Calculated properties

PBEsol with a finer k-mesh on r2SCAN+rVV10 geometries gives a shorted capacitor of wurtzite Al₀.₆₇Sc₀.₃₃N (0001) on Pt(111) and under Au(111) (8 cation planes thick, ordered alloy with zigzag chains of the rarer cation, fcc Pt and fcc Au strained to fit the film, abrupt single-domain model, polarized toward the top interface) (remark: the same calculation in HSE06 missed its lab check) an electron barrier (interface that the polarization points away from) of 1.43 eV, an electron barrier (interface that the polarization points toward) of 1.14 eV, a hole barrier (interface that the polarization points away from) of 1.26 eV and a hole barrier (interface that the polarization points toward) of 1.54 eV. TASK on r2SCAN+rVV10 geometries predicts that a polar Pca2_1 Hf₀.₅Zr₀.₅O₂(001) slab between the (110) faces of two tungsten electrodes shorted together (8 cation planes thick, ordered alloy, bcc W strained to fit the film, abrupt single-domain model, polarization counted from cubic fluorite, with Zr in place of all the outermost cations at its top interface, polarized toward the top interface) (remark: the same calculation in HSE06 missed its lab check) has an electron barrier (interface that the polarization points away from) of 1.90 eV, an electron barrier (interface that the polarization points toward) of 2.48 eV, a hole barrier (interface that the polarization points away from) of 3.45 eV and a hole barrier (interface that the polarization points toward) of 2.88 eV.